Computed values

SrMg2Zn9 (space group R-3m); r2SCAN; 11 component of the elastic stiffness tensor in Voigt notation 121 GPa; 12 component of the elastic stiffness tensor in Voigt notation 47.1 GPa; 13 component of the elastic stiffness tensor in Voigt notation 36.7 GPa; 33 component of the elastic stiffness tensor in Voigt notation 150 GPa; 44 component of the elastic stiffness tensor in Voigt notation 37.7 GPa; 14 component of the elastic stiffness tensor in Voigt notation 10.6 GPa
Ag4Au3Pd2 (space group C2/m); r2SCAN; heat of formation -0.11 eV atom⁻¹